Simulation summary

hexagonal LuPdGe (P6_3mc, hexagonal) by DFT-PBE -> DOS within ~0.2 eV of E_F 0.528 states/eV per atom
rock-salt ZrN (Fm-3m, cubic), at p = 16 GPa by optB88-vdW -> theoretical energy gap 0.00 eV [experiment: ZrN (NaCl type, Fm-3m) at ambient pressure: band gap 0 eV (a metal, no gap)]